First-principles data

Compound; Symmetry; Case; Method; Remark; Energy of substitution [eV]
V₅S₈; C2/m, No. 12; Zn_V (site 1 of 3), substitution level 1/10; GGA-PBEsol; -; 1.7
TiCoPdGa; I-4m2; Pb substituting for Ga, 1 in 8; HSE; -; 2.2
ilmenite-type ZnSnO3; R-3; Co substituting for Zn, 1 in 8; r²SCAN+rVV10; -; 1.1
Pb5S2Se2Te; Cm; Sb substituting for Pb (next to 3 S and 3 Se), 1 in 15; GGA-PBEsol; -; 1.2
La2Zn2AsSbO2; P4mm; Al substituting for Zn, 1 in 8; GGA-PBEsol; doubtful; 0.3
TaW₄MoN₆; P3m1, No. 156; O_N (site 2 of 6), substitution level 1/24; r²SCAN; -; -1.7
Sc₅S₆; C2/m, No. 12; Mo_Sc (site 3 of 3), substitution level 1/15; GAM; -; 3.8
cubic BAs; -; Cl_As, substitution level 1/27; SCAN+rVV10; -; 4.3
Ga₇P₂Sb₅; Cm, No. 8; Sn_Ga (site 1 of 7), substitution level 1/21; SOGGA11; -; 0.8
L10 AuCu; -; Pt_Au, substitution level 1/16; GGA-PBEsol; -; -0.3
Mo₃S₃Se₂Te; P3m1, No. 156; P_Te, substitution level 1/4; rVV10; -; -0.1
Heusler LiNi2Ge; Fm-3m; Zn substituting for Ni, 1 in 16; MACE-MPA-0 (machine-learned potential); -; 0.7
chalcopyrite AgGaTe₂; -; Co_Ga, substitution level 1/8; PET-OMat-S (machine-learned potential); -; 1.5
Pd₆SiSb₂; P31m, No. 157; As_Sb, substitution level 1/12; GGA-PBEsol; -; 0.1
Pt₃In₂; P6₃/mmc, No. 194; Ru_In (site 3 of 3), substitution level 1/16; SevenNet-0 (machine-learned potential); -; 3.0
VN; I4₁md, No. 109; Ni_V, substitution level 1/18; r²SCAN-L; doubtful: it includes the strain energy of another functional's geometry; 4.1